According to PBEsol, V2Si in P6_3/mmc, No. 194 has a density of states within about 0.2 eV of the Fermi level of 1.122 states/eV per atom. According to PBEsol, tetragonal ZrO2 (+3% uniaxial strain along [110], other dimensions held) has a mean distance to the nearest neighbour of 2.088 Å, a shortest distance from Zr to its first shell of neighbours of 2.088 Å and a longest distance from Zr to its first shell of neighbours of 2.088 Å. According to PET-MAD-S 1.6 (machine-learned potential), B3PAs2 in Imm2 (+1.6% biaxial strain in the (100) plane) has a lowest optical phonon at the zone centre (negative if imaginary) of 183.1 cm⁻¹. According to r2SCAN, MnP-type NiSi in Pnma, No. 62 (-0.5% biaxial strain in the (001) plane) has a longest distance from Ni to its first shell of neighbours of 2.689 Å and a strain normal to the (001) plane of 0.432 %. At the SCAN level, GaInY2O6 in P-6m2, No. 187 shows a hole mass (harmonic mean over directions) of 1.181 m_e. According to PBE, Ga2NAs in P3m1 (+1% biaxial strain in the (10-10) plane, other dimensions held) has a density of states within about 0.2 eV of the Fermi level of 0.150 states/eV per atom, a mean Fermi velocity of 3.862 10⁵ m/s, an energy relative to the unstrained cell of 2.161 meV/atom and a mean in-plane stress, positive in tension of 1.980 GPa. According to PBEsol, brookite (TiO2) (+1% biaxial strain in the (001) plane, other dimensions held) has a theoretical smallest direct gap of 2.337 eV. Experimentally, unstrained TiO2 (brookite, Pbca) has a band gap of 3.2 eV. According to PBEsol0, Ga3In2P5 in R3m, No. 160 (at 6 GPa) has a theoretical band gap of 2.4 eV. Measurements on Ga0.6In0.4P (alloy, F-43m) find an optical gap of 1.85 eV (continuous film 3-3.5 nm thick on GaP(111), ion-implanted and annealed, light absorption edge extrapolation).